crystal & case & theory & remark & result \\
\hline
W(110) (clean surface) & surface W atom (bonded to H and 10 W, and to C and Si of the adsorbate; 0.1 Å above the adsorbate-free surface's top heavy atom; one of 2 alike) beside reacted SiHMe3 (split into C3H9Si (on W) and H (on W)), adsorbate coverage of 0.88 per nm² & r2SCAN ΔSCF on r2SCAN+rVV10 geometries & its lab check passed, but had no case like this; other products may be lower & W 4f7/2 core-electron binding energy (CEBE) from E$_{F}$ on a scale anchored to one measured line 31.34 eV; W 4f7/2 core-level shift with respect to the substrate line -0.06 eV; W 4f7/2 initial-state shift vs. the substrate line 0.09 eV; core-hole screening contribution to the W 4f7/2 BE shift relative to the substrate signal -0.15 eV \\
monoclinic HfO2(010) between W(110) electrodes & W atom (bonded to 10 W at 2.56 to 3.27 Å; in the electrode's outer plane) in a stack & LAK ΔSCF on r2SCAN geometries & atoms' shifts narrowly missed their lab check; one small model of the interface & BE(W 4f7/2) from the Fermi level after calibration against a single measured line 30.75 eV; shift in W 4f binding energy from its average over the electrode's interior tungsten atoms -0.33 eV \\